Relaxed structures from a DFT study of Cu substituting for Ni at the coincidence interface of NiAl(110) with Ru(0001)

They can include metastable forms and reference structures, such as a clean host or a free molecule. Learned potentials proposed many of the starting structures, and made any amorphous part.

A periodic cell (Al56CuNi55Ru60), relaxed in r2SCAN with the first 31 atoms held:
172
Lattice="0 8.0993 0 -11.4542 -4.0497 0 -1.27 0 22.9982" pbc="T T T"
Ru -9.828 -2.694 18.972
Ru -12.131 -1.323 18.952
Ru -7.493 -1.332 18.971
Ru -9.79 0.001 18.965
Ru -5.289 0.001 19.039
Ru -12.131 1.324 18.952
Ru -7.493 1.334 18.971
Ru -2.93 1.272 18.964
Ru -9.828 2.695 18.972
Ru -5.188 2.766 18.962
Ru -12.036 4.05 19.011
Ru -7.566 4.05 18.987
Ru -5.188 5.334 18.962
Ru -2.93 6.829 18.964
Ru -2.924 4.05 19.089
Al -11.429 -2.161 21.174
Al -8.602 -2.043 21.175
Ni -7.287 0.001 21.225
Ni -4.118 0.001 21.246
Ni -1.669 0.001 21.24
Al -5.777 1.871 21.181
Al -8.602 2.044 21.175
Al -11.429 2.162 21.174
Al -2.874 2.252 21.186
Ni -9.928 4.05 21.223
Ni -4.55 4.05 21.21
Ni -1.196 4.05 21.193
Al -2.874 5.849 21.186
Al -5.777 6.229 21.181
Ni -10.062 0.001 21.402
Ni -7.091 4.05 21.38
Ni -8.764 -2.046 0.234
Ni -5.884 -2.006 0.237
Al -4.44 0.001 0.218
Ni -8.763 2.048 0.234
Ni -5.884 2.008 0.237
Ni -3.025 2.035 0.205
Ni -0.17 2.037 0.205
Al -10.216 4.05 0.2
Al -1.597 4.05 0.217
Ni -3.023 6.067 0.207
Ni -0.172 6.065 0.204
Al -10.201 0.002 0.301
Al -7.323 0 0.278
Al -1.603 0.002 0.303
Al -7.314 4.051 0.26
Al -4.445 4.051 0.312
Ni -8.76 4.051 2.248
Al -10.188 -2.028 2.265
Al -7.317 -2.024 2.271
Ni -8.751 0.001 2.288
Ni -5.872 0.001 2.264
Ni -3.029 0.001 2.284
Ni -0.155 0.001 2.275
Al -10.188 2.03 2.265
Al -7.317 2.026 2.272
Al -4.447 2.022 2.271
Al -1.592 2.027 2.264
Ni -5.885 4.051 2.287
Ni -3.007 4.05 2.281
Ni -0.174 4.05 2.278
Al -4.447 6.079 2.271
Al -1.592 6.074 2.264
Ni -11.608 -2.027 4.296
Ni -8.744 -2.02 4.295
Al -10.179 -0.001 4.295
Al -7.299 -0.001 4.302
Al -4.455 -0.001 4.305
Al -1.583 -0.001 4.298
Ni -11.608 2.025 4.296
Ni -8.744 2.018 4.295
Ni -5.879 2.031 4.3
Ni -3.015 2.02 4.305
Al -10.171 4.049 4.292
Al -7.325 4.049 4.291
Al -4.44 4.049 4.298
Al -1.586 4.049 4.299
Ni -5.879 6.067 4.299
Ni -3.015 6.078 4.305
Al -10.172 -2.031 6.326
Al -7.306 -2.024 6.327
Ni -11.606 -0.002 6.306
Ni -8.736 -0.003 6.308
Ni -3.013 -0.003 6.318
Al -10.172 2.027 6.326
Al -7.307 2.019 6.327
Al -4.438 2.017 6.333
Al -1.576 2.024 6.333
Ni -11.593 4.047 6.315
Ni -8.748 4.047 6.327
Ni -5.883 4.047 6.295
Ni -2.996 4.047 6.323
Al -4.438 6.077 6.332
Al -1.576 6.071 6.333
Ni -5.866 -0.003 6.357
Al -10.172 -0.003 8.285
Al -7.323 -0.003 8.35
Al -1.562 -0.004 8.294
Al -7.306 4.047 8.313
Al -4.443 4.046 8.276
Ni -11.596 -2.023 8.387
Ni -8.739 -2.046 8.367
Al -4.407 -0.002 8.397
Ni -11.593 2.017 8.389
Ni -8.739 2.04 8.367
Ni -5.861 1.999 8.37
Ni -2.997 2.039 8.395
Al -10.178 4.048 8.377
Al -1.55 4.048 8.359
Ni -5.858 6.094 8.37
Ni -2.999 6.055 8.394
Ni -5.846 4.044 10.186
Ni -8.839 -0.004 10.254
Ni -2.78 -0.001 10.34
Al -10.119 -2.197 10.411
Al -7.284 -1.989 10.424
Ni -11.352 0.001 10.381
Ni -5.969 -0.001 10.373
Al -4.475 1.873 10.438
Al -7.288 1.984 10.426
Al -10.117 2.195 10.411
Al -1.548 2.22 10.407
Ni -11.773 4.049 10.365
Ni -8.586 4.049 10.382
Cu -3.236 4.048 10.428
Al -1.551 5.879 10.406
Al -4.475 6.223 10.439
Ru -1.409 4.054 12.522
Ru -5.958 -1.35 12.63
Ru -10.58 -1.273 12.637
Ru -8.195 0.005 12.609
Ru -3.736 0.005 12.616
Ru -10.581 1.28 12.638
Ru -1.383 1.283 12.644
Ru -5.959 1.356 12.631
Ru -8.286 2.732 12.635
Ru -10.497 4.053 12.551
Ru -5.971 4.056 12.637
Ru -8.288 5.375 12.634
Ru -1.383 6.823 12.641
Ru -3.647 2.704 12.655
Ru -3.647 5.4 12.657
Ru -9.81 -2.69 14.738
Ru -12.101 -1.348 14.72
Ru -7.51 -1.348 14.741
Ru -9.775 0.004 14.724
Ru -2.93 1.345 14.726
Ru -12.1 1.353 14.72
Ru -7.509 1.354 14.744
Ru -9.811 2.695 14.738
Ru -5.214 2.714 14.732
Ru -7.511 4.054 14.721
Ru -5.213 5.392 14.735
Ru -2.93 6.76 14.724
Ru -5.238 0.003 14.756
Ru -12.07 4.052 14.774
Ru -2.93 4.051 14.777
Ru -3.709 0.001 16.84
Ru -10.54 4.051 16.844
Ru -1.396 4.052 16.817
Ru -5.968 -1.356 16.863
Ru -10.561 -1.337 16.873
Ru -8.259 0 16.877
Ru -10.561 1.339 16.875
Ru -1.389 1.344 16.881
Ru -5.967 1.359 16.864
Ru -8.27 2.703 16.864
Ru -3.673 2.699 16.88
Ru -5.996 4.05 16.885
Ru -8.27 5.398 16.866
Ru -3.672 5.403 16.879
Ru -1.39 6.757 16.88

A periodic cell (Al56CuNi55Ru60), relaxed in r2SCAN with the first 31 atoms held:
172
Lattice="0 8.0993 0 -11.4542 -4.0497 0 -1.27 0 22.9982" pbc="T T T"
Ru -9.828 -2.694 18.972
Ru -12.131 -1.323 18.952
Ru -7.493 -1.332 18.971
Ru -9.79 0.001 18.965
Ru -5.289 0.001 19.039
Ru -12.131 1.324 18.952
Ru -7.493 1.334 18.971
Ru -2.93 1.272 18.964
Ru -9.828 2.695 18.972
Ru -5.188 2.766 18.962
Ru -12.036 4.05 19.011
Ru -7.566 4.05 18.987
Ru -5.188 5.334 18.962
Ru -2.93 6.829 18.964
Ru -2.924 4.05 19.089
Al -11.429 -2.161 21.174
Al -8.602 -2.043 21.175
Ni -7.287 0.001 21.225
Ni -4.118 0.001 21.246
Ni -1.669 0.001 21.24
Al -5.777 1.871 21.181
Al -8.602 2.044 21.175
Al -11.429 2.162 21.174
Al -2.874 2.252 21.186
Ni -9.928 4.05 21.223
Ni -4.55 4.05 21.21
Ni -1.196 4.05 21.193
Al -2.874 5.849 21.186
Al -5.777 6.229 21.181
Ni -10.062 0.001 21.402
Ni -7.091 4.05 21.38
Ni -8.773 -2.046 0.233
Ni -5.892 -2.006 0.236
Al -4.447 0 0.217
Ni -8.771 2.049 0.235
Ni -5.892 2.008 0.237
Ni -3.032 2.036 0.204
Ni -0.177 2.037 0.201
Al -10.225 4.05 0.201
Al -1.604 4.05 0.219
Ni -3.03 6.067 0.208
Ni -0.179 6.065 0.204
Al -10.21 0.002 0.302
Al -7.33 0.001 0.278
Al -1.61 0.002 0.303
Al -7.321 4.051 0.26
Al -4.452 4.051 0.312
Ni -8.774 4.051 2.247
Al -10.204 -2.029 2.263
Al -7.331 -2.025 2.269
Ni -8.765 0 2.289
Ni -5.887 0.001 2.262
Ni -3.044 0.001 2.281
Ni -0.17 -0.002 2.278
Al -10.202 2.029 2.265
Al -7.332 2.026 2.272
Al -4.463 2.022 2.267
Al -1.604 2.026 2.262
Ni -3.022 4.049 2.282
Ni -5.9 4.05 2.286
Ni -0.188 4.053 2.285
Al -4.461 6.078 2.27
Al -1.607 6.074 2.263
Ni -11.63 -2.027 4.298
Ni -8.76 -2.021 4.287
Al -10.2 -0.001 4.298
Al -7.32 -0.001 4.301
Al -4.476 -0.002 4.305
Al -1.607 -0.002 4.296
Ni -11.63 2.025 4.298
Ni -8.765 2.018 4.297
Ni -5.899 2.03 4.299
Ni -3.043 2.022 4.292
Al -10.192 4.048 4.29
Al -7.343 4.047 4.293
Al -4.462 4.049 4.299
Al -1.608 4.048 4.301
Ni -5.9 6.067 4.298
Ni -3.037 6.076 4.303
Al -10.19 -2.031 6.311
Al -7.334 -2.025 6.324
Ni -11.637 0.004 6.314
Ni -8.763 -0.004 6.313
Ni -3.041 -0.003 6.32
Al -10.198 2.027 6.329
Al -7.335 2.019 6.323
Al -4.467 2.017 6.331
Al -1.615 2.023 6.314
Ni -11.623 4.04 6.309
Ni -8.78 4.049 6.324
Ni -5.9 4.046 6.305
Ni -3.026 4.044 6.326
Al -4.466 6.075 6.329
Al -1.607 6.067 6.334
Ni -5.898 -0.003 6.355
Al -10.191 0.025 8.289
Al -1.612 -0.035 8.292
Al -4.468 4.04 8.306
Al -7.339 4.051 8.301
Cu -11.633 -2.026 8.423
Ni -8.771 -2.042 8.373
Al -7.35 -0.007 8.363
Al -4.446 0.001 8.389
Ni -11.63 2.016 8.398
Ni -8.754 2.04 8.375
Ni -5.905 1.998 8.36
Ni -3.029 2.035 8.389
Al -10.195 4.027 8.38
Al -1.616 4.068 8.385
Ni -5.896 6.094 8.36
Ni -3.053 6.052 8.39
Ni -5.911 4.045 10.184
Ni -8.885 -0.014 10.27
Ni -2.86 0.01 10.32
Al -10.134 -2.226 10.446
Al -7.307 -1.967 10.424
Ni -11.384 -0.005 10.384
Ni -5.938 -0.001 10.374
Al -4.511 1.937 10.425
Al -7.317 1.953 10.43
Al -10.164 2.209 10.414
Al -1.656 2.254 10.449
Ni -8.589 4.04 10.382
Ni -11.846 4.055 10.373
Ni -3.264 4.058 10.402
Al -1.625 5.864 10.417
Al -4.506 6.168 10.432
Ru -10.492 4.051 12.538
Ru -1.404 4.056 12.526
Ru -10.568 -1.267 12.644
Ru -5.947 -1.349 12.63
Ru -8.18 0.006 12.609
Ru -3.724 0.004 12.618
Ru -10.565 1.279 12.641
Ru -5.946 1.355 12.631
Ru -8.275 2.735 12.637
Ru -3.629 2.713 12.641
Ru -5.952 4.057 12.634
Ru -8.276 5.372 12.635
Ru -3.63 5.392 12.647
Ru -1.365 6.817 12.643
Ru -1.363 1.284 12.651
Ru -9.801 -2.692 14.737
Ru -12.092 -1.349 14.72
Ru -7.502 -1.349 14.742
Ru -9.764 0.004 14.729
Ru -2.921 1.343 14.724
Ru -12.091 1.353 14.719
Ru -7.499 1.355 14.745
Ru -9.802 2.696 14.737
Ru -5.203 2.714 14.729
Ru -7.5 4.054 14.717
Ru -5.204 5.393 14.733
Ru -2.921 6.761 14.723
Ru -5.229 0.003 14.754
Ru -12.062 4.05 14.782
Ru -2.924 4.05 14.776
Ru -3.705 0.001 16.838
Ru -10.534 4.051 16.845
Ru -1.392 4.052 16.816
Ru -5.963 -1.356 16.863
Ru -10.557 -1.338 16.873
Ru -8.253 0 16.878
Ru -10.557 1.339 16.876
Ru -1.386 1.344 16.884
Ru -5.961 1.359 16.863
Ru -8.265 2.703 16.864
Ru -3.668 2.698 16.879
Ru -5.991 4.05 16.885
Ru -8.265 5.397 16.866
Ru -3.668 5.403 16.878
Ru -1.386 6.757 16.882

A slab (Al56CuNi55Ru60), relaxed in r2SCAN with the first 31 atoms held:
172
Lattice="0 8.0993 0 -11.4542 -4.0497 0 0 0 33.82" pbc="T T F"
Ru -9.828 -2.691 12.832
Ru -7.493 -1.33 12.831
Ru -9.79 0.003 12.825
Ru -7.493 1.337 12.831
Ru -2.93 1.274 12.824
Ru -9.828 2.698 12.832
Ru -0.677 2.729 12.812
Ru -5.188 2.769 12.822
Ru -7.566 4.053 12.847
Ru -5.188 5.337 12.822
Ru -0.677 5.376 12.812
Ru -2.93 6.832 12.824
Ru -5.289 0.003 12.898
Ru -0.582 0.003 12.871
Ru -2.924 4.053 12.949
Al -11.429 -2.158 15.034
Al -8.602 -2.04 15.035
Al -5.777 -1.868 15.041
Al -5.777 1.874 15.041
Al -8.602 2.047 15.035
Al -11.429 2.165 15.034
Al -2.874 2.255 15.046
Al -2.874 5.851 15.046
Ni -7.287 0.003 15.085
Ni -4.118 0.003 15.106
Ni -1.669 0.003 15.1
Ni -9.928 4.053 15.083
Ni -4.55 4.053 15.07
Ni -1.196 4.053 15.053
Ni -7.091 4.053 15.24
Ni -10.062 0.003 15.262
Ru -8.252 -2.7 6.513
Ru -5.961 -1.351 6.514
Ru -10.545 -1.344 6.513
Ru -8.248 0.005 6.511
Ru -3.679 0.005 6.516
Ru -10.545 1.349 6.513
Ru -5.961 1.356 6.515
Ru -1.382 1.355 6.516
Ru -8.252 2.705 6.513
Ru -3.671 2.696 6.516
Ru -10.537 4.054 6.505
Ru -5.963 4.055 6.519
Ru -1.384 4.054 6.509
Ru -3.672 5.408 6.516
Ru -1.383 6.75 6.516
Ru -9.795 -2.694 8.586
Ru -7.506 -1.348 8.593
Ru -9.793 0.002 8.575
Ru -5.219 0.002 8.58
Ru -0.631 0.002 8.587
Ru -7.505 1.353 8.594
Ru -2.922 1.353 8.586
Ru -9.795 2.698 8.586
Ru -5.213 2.705 8.592
Ru -0.631 2.7 8.581
Ru -7.505 4.052 8.574
Ru -2.928 4.052 8.588
Ru -5.214 5.399 8.595
Ru -0.631 5.405 8.581
Ru -2.923 6.751 8.585
Ru -8.268 -2.701 10.734
Ru -10.56 -1.337 10.742
Ru -5.967 -1.349 10.731
Ru -8.264 0.002 10.733
Ru -3.708 0.003 10.701
Ru -10.56 1.342 10.742
Ru -1.39 1.345 10.745
Ru -5.967 1.355 10.729
Ru -8.268 2.706 10.734
Ru -3.672 2.701 10.744
Ru -10.546 4.052 10.7
Ru -5.995 4.053 10.741
Ru -1.402 4.053 10.681
Ru -3.672 5.404 10.743
Ru -1.39 6.759 10.746
Ni -10.042 -2.045 17.094
Ni -7.16 -2.002 17.095
Al -8.6 0.003 17.136
Al -5.715 0.003 17.075
Al -0.039 0.003 17.058
Ni -7.16 2.008 17.096
Ni -4.301 2.038 17.066
Ni -1.45 2.038 17.063
Ni -10.041 2.052 17.094
Al -8.591 4.053 17.119
Al -2.874 4.053 17.075
Ni -4.3 6.068 17.066
Ni -1.45 6.068 17.063
Al -2.881 0.003 17.16
Al -5.723 4.053 17.171
Al -0.026 4.053 17.157
Al -8.601 -2.022 19.129
Al -5.73 -2.018 19.129
Ni -10.038 0.003 19.141
Ni -7.155 0.003 19.117
Ni -4.311 0.004 19.142
Ni -1.44 0.004 19.128
Al -8.601 2.029 19.129
Al -5.73 2.025 19.129
Al -2.875 2.029 19.124
Al -0.019 2.025 19.123
Ni -10.045 4.053 19.104
Ni -7.169 4.053 19.144
Ni -4.289 4.053 19.136
Ni -1.458 4.053 19.135
Al -2.875 6.077 19.123
Al -0.019 6.082 19.123
Ni -10.035 -2.018 21.152
Ni -7.169 -2.024 21.155
Al -8.596 0.003 21.151
Al -5.737 0.003 21.163
Al -2.876 0.003 21.16
Al -0.009 0.003 21.15
Ni -10.036 2.025 21.153
Ni -7.169 2.031 21.156
Ni -4.304 2.029 21.163
Ni -1.444 2.026 21.158
Al -8.609 4.053 21.151
Al -5.736 4.053 21.156
Al -2.872 4.053 21.161
Al -0.015 4.053 21.156
Ni -4.304 6.077 21.164
Ni -1.444 6.08 21.156
Al -8.603 -2.022 23.172
Al -5.739 -2.022 23.179
Ni -10.029 0.003 23.19
Ni -7.173 0.003 23.19
Ni -4.307 0.003 23.211
Ni -1.439 0.003 23.189
Al -8.603 2.028 23.172
Al -5.739 2.028 23.179
Al -2.874 2.027 23.181
Al -0.011 2.028 23.173
Ni -10.038 4.053 23.187
Ni -7.17 4.053 23.189
Ni -4.306 4.053 23.183
Ni -1.445 4.053 23.193
Al -2.874 6.078 23.181
Al -0.011 6.077 23.173
Ni -10.034 -2.021 25.184
Ni -7.174 -2.017 25.186
Al -8.602 0.003 25.217
Al -5.742 0.003 25.221
Al -2.872 0.003 25.219
Al -0.011 0.003 25.217
Ni -10.034 2.027 25.184
Ni -7.175 2.024 25.186
Ni -4.307 2.029 25.19
Ni -1.439 2.023 25.188
Al -8.605 4.053 25.199
Al -5.743 4.053 25.209
Al -2.871 4.053 25.213
Al -0.008 4.053 25.2
Ni -4.307 6.077 25.192
Ni -1.438 6.083 25.186
Ni -10.047 0.003 27.124
Ni -7.164 0.003 27.132
Ni -1.452 0.003 27.132
Ni -10.02 4.053 27.122
Ni -7.209 4.053 27.12
Ni -4.31 4.053 27.124
Ni -1.402 4.053 27.121
Al -8.61 -2.012 27.313
Cu -4.304 0.003 27.281
Al -8.609 2.018 27.312
Al -0.003 2.017 27.313
Al -5.77 2.07 27.298
Al -2.844 2.071 27.299
Al -5.771 6.036 27.299
Al -2.843 6.034 27.299
Al -0.004 6.088 27.312

A slab (Al56CuNi55Ru60), relaxed in r2SCAN with the first 31 atoms held:
172
Lattice="0 8.0993 0 -11.4542 -4.0497 0 0 0 33.82" pbc="T T F"
Ru -9.828 -2.691 12.832
Ru -7.493 -1.33 12.831
Ru -9.79 0.003 12.825
Ru -7.493 1.337 12.831
Ru -2.93 1.274 12.824
Ru -9.828 2.698 12.832
Ru -0.677 2.729 12.812
Ru -5.188 2.769 12.822
Ru -7.566 4.053 12.847
Ru -5.188 5.337 12.822
Ru -0.677 5.376 12.812
Ru -2.93 6.832 12.824
Ru -5.289 0.003 12.898
Ru -0.582 0.003 12.871
Ru -2.924 4.053 12.949
Al -11.429 -2.158 15.034
Al -8.602 -2.04 15.035
Al -5.777 -1.868 15.041
Al -5.777 1.874 15.041
Al -8.602 2.047 15.035
Al -11.429 2.165 15.034
Al -2.874 2.255 15.046
Al -2.874 5.851 15.046
Ni -7.287 0.003 15.085
Ni -4.118 0.003 15.106
Ni -1.669 0.003 15.1
Ni -9.928 4.053 15.083
Ni -4.55 4.053 15.07
Ni -1.196 4.053 15.053
Ni -7.091 4.053 15.24
Ni -10.062 0.003 15.262
Ru -8.252 -2.7 6.514
Ru -5.961 -1.351 6.515
Ru -10.545 -1.344 6.513
Ru -8.248 0.006 6.512
Ru -3.679 0.005 6.517
Ru -10.545 1.349 6.513
Ru -5.961 1.356 6.516
Ru -1.383 1.355 6.517
Ru -8.253 2.705 6.513
Ru -3.672 2.697 6.516
Ru -10.538 4.054 6.506
Ru -5.963 4.055 6.52
Ru -1.384 4.055 6.51
Ru -3.672 5.409 6.516
Ru -1.383 6.751 6.517
Ru -9.795 -2.694 8.587
Ru -7.506 -1.348 8.593
Ru -9.793 0.002 8.575
Ru -5.219 0.002 8.58
Ru -0.631 0.002 8.588
Ru -7.506 1.353 8.594
Ru -2.922 1.353 8.587
Ru -9.796 2.698 8.587
Ru -5.214 2.705 8.592
Ru -0.631 2.7 8.582
Ru -7.505 4.052 8.575
Ru -2.928 4.052 8.589
Ru -5.214 5.399 8.595
Ru -0.631 5.405 8.582
Ru -2.923 6.752 8.585
Ru -8.268 -2.701 10.734
Ru -10.56 -1.337 10.742
Ru -5.967 -1.349 10.731
Ru -8.264 0.003 10.733
Ru -3.708 0.003 10.701
Ru -10.56 1.343 10.742
Ru -1.39 1.345 10.745
Ru -5.967 1.355 10.73
Ru -8.268 2.706 10.735
Ru -3.672 2.701 10.744
Ru -10.547 4.052 10.7
Ru -5.995 4.053 10.741
Ru -1.402 4.053 10.681
Ru -3.672 5.404 10.743
Ru -1.39 6.759 10.746
Ni -10.042 -2.045 17.095
Ni -7.161 -2.002 17.096
Al -8.602 0.003 17.137
Al -5.717 0.003 17.073
Al -0.037 0.003 17.059
Ni -7.162 2.008 17.095
Ni -4.301 2.038 17.066
Ni -1.448 2.038 17.064
Ni -10.041 2.052 17.093
Al -8.591 4.053 17.12
Al -2.873 4.053 17.075
Ni -4.3 6.068 17.065
Ni -1.448 6.068 17.062
Al -2.879 0.004 17.158
Al -5.723 4.053 17.171
Al -0.025 4.054 17.159
Al -8.6 -2.022 19.129
Al -5.731 -2.019 19.128
Ni -10.038 0 19.147
Ni -7.156 0.004 19.116
Ni -4.312 0.003 19.134
Ni -1.438 0.003 19.127
Al -8.604 2.028 19.13
Al -5.73 2.026 19.125
Al -2.873 2.029 19.123
Al -0.02 2.025 19.124
Ni -10.044 4.056 19.11
Ni -7.169 4.053 19.145
Ni -4.289 4.053 19.138
Ni -1.457 4.054 19.137
Al -2.875 6.077 19.12
Al -0.016 6.082 19.124
Ni -7.163 2.031 21.147
Ni -1.449 6.08 21.148
Ni -10.035 -2.019 21.153
Ni -7.17 -2.025 21.157
Al -8.596 0.003 21.156
Al -5.739 0.002 21.157
Al -2.874 0.004 21.154
Al -0.009 0.003 21.154
Ni -10.035 2.025 21.16
Ni -4.306 2.028 21.157
Ni -1.443 2.027 21.16
Al -8.608 4.053 21.154
Al -5.734 4.054 21.159
Al -2.873 4.052 21.164
Al -0.016 4.053 21.16
Ni -4.302 6.079 21.158
Al -8.599 -2.021 23.177
Al -5.736 -2.021 23.173
Ni -10.033 -0.001 23.197
Ni -7.17 0.005 23.194
Ni -4.307 0.003 23.192
Ni -1.441 0.002 23.192
Al -8.589 2.028 23.16
Al -5.737 2.028 23.176
Al -2.876 2.028 23.175
Al -0.014 2.028 23.179
Ni -10.034 4.059 23.192
Ni -7.172 4.052 23.195
Ni -4.305 4.053 23.196
Ni -1.442 4.054 23.199
Al -2.875 6.079 23.177
Al -0.024 6.078 23.162
Ni -10.033 -2.021 25.189
Ni -7.143 -2.022 25.19
Al -8.582 -0.022 25.218
Al -5.734 0.008 25.215
Al -2.879 -0.001 25.213
Al -0.03 0.029 25.218
Cu -10.033 2.028 25.232
Ni -7.164 2.029 25.189
Ni -4.304 2.028 25.189
Ni -1.47 2.029 25.192
Al -5.734 4.049 25.215
Al -0.03 4.028 25.221
Al -8.583 4.079 25.219
Al -2.879 4.058 25.219
Ni -4.31 6.078 25.19
Ni -1.448 6.078 25.189
Ni -10.032 0.005 27.134
Ni -7.162 0.006 27.133
Ni -4.305 0.004 27.132
Ni -1.453 0.001 27.133
Ni -10.034 4.051 27.131
Ni -7.16 4.051 27.133
Ni -4.309 4.053 27.135
Ni -1.45 4.056 27.135
Al -8.595 -2.022 27.307
Al -5.738 -2.02 27.319
Al -5.734 2.027 27.315
Al -2.876 2.029 27.319
Al -0.018 2.028 27.308
Al -2.879 6.078 27.315
Al -8.583 2.029 27.369
Al -0.03 6.079 27.369

A slab (Al56CuNi55Ru60), relaxed in r2SCAN with the first 31 atoms held:
172
Lattice="0 8.0993 0 -11.4542 -4.0497 0 0 0 33.82" pbc="T T F"
Ru -9.828 -2.691 12.832
Ru -7.493 -1.33 12.831
Ru -9.79 0.003 12.825
Ru -7.493 1.337 12.831
Ru -2.93 1.274 12.824
Ru -9.828 2.698 12.832
Ru -0.677 2.729 12.812
Ru -5.188 2.769 12.822
Ru -7.566 4.053 12.847
Ru -5.188 5.337 12.822
Ru -0.677 5.376 12.812
Ru -2.93 6.832 12.824
Ru -5.289 0.003 12.898
Ru -0.582 0.003 12.871
Ru -2.924 4.053 12.949
Al -11.429 -2.158 15.034
Al -8.602 -2.04 15.035
Al -5.777 -1.868 15.041
Al -5.777 1.874 15.041
Al -8.602 2.047 15.035
Al -11.429 2.165 15.034
Al -2.874 2.255 15.046
Al -2.874 5.851 15.046
Ni -7.287 0.003 15.085
Ni -4.118 0.003 15.106
Ni -1.669 0.003 15.1
Ni -9.928 4.053 15.083
Ni -4.55 4.053 15.07
Ni -1.196 4.053 15.053
Ni -7.091 4.053 15.24
Ni -10.062 0.003 15.262
Cu -2.11 -0.001 4.533
Ru -8.252 -2.7 6.509
Ru -5.962 -1.351 6.514
Ru -10.542 -1.344 6.513
Ru -8.247 0.006 6.507
Ru -3.697 0.007 6.504
Ru -10.542 1.35 6.514
Ru -5.962 1.357 6.515
Ru -1.371 1.378 6.503
Ru -8.252 2.707 6.509
Ru -3.671 2.695 6.51
Ru -10.543 4.055 6.498
Ru -5.962 4.055 6.518
Ru -1.386 4.055 6.514
Ru -3.672 5.412 6.511
Ru -1.37 6.728 6.504
Ru -9.794 -2.692 8.582
Ru -7.506 -1.349 8.589
Ru -9.789 0.003 8.57
Ru -5.229 0.003 8.588
Ru -0.63 0.003 8.586
Ru -7.505 1.355 8.591
Ru -2.923 1.355 8.586
Ru -9.795 2.699 8.582
Ru -5.215 2.707 8.59
Ru -0.627 2.711 8.592
Ru -7.505 4.053 8.571
Ru -2.93 4.053 8.586
Ru -5.215 5.4 8.592
Ru -0.626 5.396 8.592
Ru -2.923 6.753 8.585
Ru -8.269 -2.701 10.733
Ru -5.967 -1.35 10.731
Ru -10.558 -1.338 10.743
Ru -8.263 0.003 10.733
Ru -3.709 0.003 10.695
Ru -10.559 1.343 10.743
Ru -1.387 1.345 10.74
Ru -5.967 1.357 10.729
Ru -8.269 2.707 10.733
Ru -3.673 2.703 10.739
Ru -10.545 4.053 10.693
Ru -5.994 4.053 10.741
Ru -1.406 4.053 10.686
Ru -3.673 5.403 10.737
Ru -1.387 6.76 10.74
Ni -10.042 -2.045 17.096
Ni -7.158 -2.002 17.095
Al -8.598 0.003 17.137
Al -5.714 0.004 17.077
Al -0.041 0.003 17.059
Ni -7.158 2.009 17.095
Ni -4.301 2.039 17.064
Ni -1.451 2.039 17.061
Ni -10.041 2.052 17.095
Al -8.591 4.054 17.118
Al -2.874 4.053 17.073
Ni -4.3 6.068 17.064
Ni -1.451 6.068 17.062
Al -2.882 0.004 17.162
Al -5.722 4.054 17.169
Al -0.026 4.054 17.157
Al -8.599 -2.021 19.128
Al -5.727 -2.017 19.129
Ni -10.036 0.004 19.139
Ni -7.15 0.004 19.121
Ni -4.31 0.004 19.148
Ni -1.445 0.004 19.134
Al -8.599 2.029 19.128
Al -5.727 2.025 19.129
Al -2.877 2.029 19.123
Al -0.021 2.025 19.122
Ni -10.047 4.054 19.102
Ni -7.165 4.054 19.139
Ni -4.289 4.053 19.133
Ni -1.462 4.054 19.131
Al -2.877 6.079 19.123
Al -0.021 6.083 19.122
Ni -10.035 -2.018 21.146
Ni -10.035 2.026 21.147
Al -8.606 4.054 21.142
Al -0.018 4.054 21.148
Ni -7.164 -2.021 21.152
Al -8.591 0.004 21.155
Al -5.731 0.004 21.175
Al -2.883 0.004 21.172
Al -0.015 0.004 21.154
Ni -7.164 2.03 21.154
Ni -4.304 2.034 21.166
Ni -1.449 2.024 21.155
Al -5.735 4.054 21.153
Al -2.873 4.054 21.158
Ni -4.304 6.074 21.168
Ni -1.448 6.083 21.154
Al -8.601 -2.017 23.16
Al -5.738 -2.02 23.181
Ni -10.042 0.004 23.179
Ni -7.15 0.004 23.212
Ni -1.461 0.004 23.209
Al -8.601 2.025 23.161
Al -5.738 2.028 23.181
Al -2.874 2.027 23.183
Al -0.012 2.025 23.162
Ni -10.025 4.054 23.175
Ni -7.171 4.054 23.178
Ni -4.305 4.054 23.187
Ni -1.444 4.054 23.181
Al -2.874 6.081 23.183
Al -0.012 6.082 23.162
Ni -4.307 0.004 23.256
Al -11.445 -4.045 25.18
Ni -10.033 -2.02 25.175
Ni -7.18 -2.003 25.172
Al -8.621 0.004 25.181
Ni -10.033 2.028 25.176
Ni -7.181 2.012 25.173
Ni -1.432 2.011 25.174
Ni -4.307 2.051 25.186
Al -8.596 4.054 25.189
Al -5.752 4.054 25.206
Al -2.861 4.053 25.209
Al -0.017 4.054 25.191
Ni -4.307 6.057 25.188
Ni -1.432 6.097 25.173
Al -5.702 0.004 25.317
Al -2.91 0.004 25.315
Ni -10.045 0.004 27.11
Ni -7.272 0.005 27.105
Ni -1.341 0.004 27.105
Ni -10.021 4.054 27.108
Ni -7.219 4.054 27.114
Ni -4.308 4.054 27.136
Ni -1.391 4.054 27.116
Al -5.781 2.043 27.249
Al -2.832 6.064 27.248
Al -11.448 -2.021 27.319
Al -8.618 -2.021 27.319
Al -5.782 -2.034 27.25
Al -11.449 2.029 27.318
Al -8.618 2.03 27.318
Al -2.832 2.043 27.25
